Computed values

Crystal  Symmetry  Theory  Result
ZnLiKTe2  I-4m2, tetragonal  DFT (LDA)  atomic volume 26 Å³/atom
NbRuMo4  Cmmm  DFT-r2SCAN  electronic DOS in a window of about ±0.2 eV centered on the Fermi energy 0.845 states/eV per atom; polycrystalline shear modulus in the Voigt-Reuss-Hill approximation 107.3 GPa; Hill Young's modulus EH 282.9 GPa; νH 0.318; polycrystalline longitudinal elastic wave velocity vl 6.275 km s⁻¹; aggregate shear-wave velocity VS 3.242 km s⁻¹